Computed values

Q: What does DFT-HSE06 give for Mo-site Mn paired with a neighbouring Se vacancy in free-standing ML 2H-MoSe₂ (remark: not checked against measurements)?
A: The binding energy Eb (neutral defects, positive = bound) is 1.24 eV.

Task: estimate the DFT-PBEsol result for the band of the rock of CH3 bonded to C (mixed with the C-C stretch of CH3 bonded to C; N-C stretch of CH2 bonded to C and N; the 2nd highest in wavenumber of 3 such; 3 modes per cell) at the reacting site after the step N-H* + Hf(NEtMe)4 → N-Hf(NEtMe)3* + HNEtMe on AlN(10-10), with one NH2 on each top Al and one H on each top N (0.9 nm² cell) (remark: not checked against measurements; the product may have lower forms).
Answer: infrared intensity per cell for polarization perpendicular to the surface 1.9 km/mol